DFT results

Formula	Symmetry	System	Method	Remark	Result
zinc-blende CdTe	F-43m	Rh on Cd's site, with the pure elements as reservoirs	rev-vdW-DF2 with HSE06 band edges	not checked against measurements	formation energy with Fermi level in mid gap 2.15 eV; most stable charge with Fermi level in mid gap 0.00 e
antimonselite (diantimony triselenide)	-	Al_Sb, Wyckoff 4c, CN = 5 (Se), d_avg = 2.84 Å, μ_i = μ_i(elemental phase)	HSE06 hybrid DFT	not checked against measurements	formation energy with Fermi level in mid gap -1.35 eV; most stable charge with Fermi level in mid gap 0.00 e; formation energy with Fermi level at valence band top (charge 0) -1.35 eV
rhombohedral yttrium oxide fluoride	-	Ba_Y, Δμ_i = 0 for all elements, relative to the elemental phases	r2SCAN with HSE06 band edges	not checked against measurements	formation energy with Fermi level in mid gap 3.56 eV; most stable charge with Fermi level in mid gap -1 e
gallium monophosphide (GaP)	-	Ce_Ga, Δμ_i = 0 for all elements, relative to the elemental phases	rev-vdW-DF2 with HSE06 band edges	not checked against measurements	formation energy with Fermi level in mid gap 1.02 eV; most stable charge with Fermi level in mid gap 0.00 e
tetragonal InAlP2	P-4m2	Sb_In, Δμ_i = 0 for all elements, relative to the elemental phases	HSE06 hybrid DFT	not checked against measurements	formation energy with Fermi level in mid gap 2.35 eV; most stable charge with Fermi level in mid gap 1 e; formation energy with Fermi level at valence band top (charge +2) 0.22 eV; formation energy with Fermi level at valence band top (charge +1) 1.22 eV; formation energy with Fermi level at valence band top (charge 0) 2.57 eV; formation energy with Fermi level at valence band top (charge -1) 4.69 eV
cubic Ga7AlAs8	F-43m	Sn_Al, ordered alloy, chemical potentials referenced to the elemental phases	r2SCAN with HSE06 band edges	not checked against measurements	formation energy with Fermi level in mid gap 1.34 eV; most stable charge with Fermi level in mid gap 1 e
InAl3P4	P-43m	Rh on Al's site, an ordered alloy, with the pure elements as reservoirs	r2SCAN with HSE06 band edges	not checked against measurements	formation energy with Fermi level in mid gap 2.34 eV; most stable charge with Fermi level in mid gap 0.00 e
cubic Ga3AlP4	P-43m	Co_Ga, ordered alloy, chemical potentials referenced to the elemental phases	HSE06 hybrid DFT	a hybrid suits this metal reservoir poorly; not checked against measurements	formation energy with Fermi level in mid gap 0.57 eV; most stable charge with Fermi level in mid gap -1 e; formation energy with Fermi level at valence band top (charge 0) 1.45 eV; formation energy with Fermi level at valence band top (charge -1) 1.71 eV
HfZrO4	Cmmm	interstitial H, with the pure elements as reservoirs	HSE06 hybrid DFT	a lower state may be missing; not checked against measurements	formation energy with Fermi level in mid gap -0.15 eV
ceria (ceric oxide)	-	B_O, Δμ_i = 0 for all elements, relative to the elemental phases	HSE06 hybrid DFT	an unsure finite-size correction; not checked against measurements	formation energy with Fermi level in mid gap -2.59 eV; most stable charge with Fermi level in mid gap 5 e; formation energy with Fermi level at valence band top (charge +5) -11.66 eV
rock-salt lead monoselenide	Fm-3m	S_Se, Δμ_i = 0 for all elements, relative to the elemental phases	r2SCAN+rVV10 with HSE06 band edges	not checked against measurements	formation energy with Fermi level in mid gap 0.03 eV; most stable charge with Fermi level in mid gap 0.00 e
tetragonal dizinc stannate (Zn2SnO4)	P4_122	Mo_i, Δμ_i = 0 for all elements, relative to the elemental phases	r2SCAN with HSE06 band edges	a lower state may be missing; the guest may have taken a host atom's site; an unsure finite-size correction; not checked against measurements	formation energy with Fermi level in mid gap -0.91 eV; most stable charge with Fermi level in mid gap 4 e
greenockite (cadmium monosulfide)	-	K_i, Δμ_i = 0 for all elements, relative to the elemental phases	r2SCAN+rVV10 with HSE06 band edges	a lower state may be missing; not checked against measurements	formation energy with Fermi level in mid gap -0.83 eV; most stable charge with Fermi level in mid gap 1 e
tetragonal GaAlSb2	P-4m2	B_Ga, ordered alloy, chemical potentials referenced to the elemental phases	r2SCAN+rVV10 with HSE06 band edges	not checked against measurements	formation energy with Fermi level in mid gap 1.89 eV; most stable charge with Fermi level in mid gap 0.00 e
luzonite-type Ga3AlAs4	-	Y_Al, ordered alloy, chemical potentials referenced to the elemental phases	rev-vdW-DF2 with HSE06 band edges	not checked against measurements	formation energy with Fermi level in mid gap 0.31 eV; most stable charge with Fermi level in mid gap 0.00 e
cubic lanthanum sesquioxide	-	Zr_La, at the 8a Wyckoff position, CN = 6 (O), d_avg = 2.45 Å, Δμ_i = 0 for all exchanged species, referenced to the pure elements	rev-vdW-DF2 with HSE06 band edges	a lower state may be missing; not checked against measurements	formation energy with Fermi level in mid gap -0.43 eV; most stable charge with Fermi level in mid gap 1 e